HfCoNiIn (F-43m) | PET-OMat-S (machine-learned potential) (remark: without LO-TO splitting) | maximum zone-center phonon frequency (no LO-TO splitting): 193 cm^-1
Sn3GeSi9C (Cm) | r²SCAN | mean interatomic distance between germanium and its 4 nearest neighbouring atoms: 2.540 Å | mean interatomic distance between tin and its 4 nearest neighbouring atoms: 2.572 Å
(1 0 0)-oriented HfPtNiZn surface (I-4m2), 9.9 Å thick film | r²SCAN | D(E) averaged from about 0.2 eV below to about 0.2 eV above E_F: 0.627 states/eV per atom
(1 0 0)-oriented SrCuCo2F8 surface (Cmmm), 10.2 Å thick film | PBEsol | surface energy per unit area: 0.6 J/m²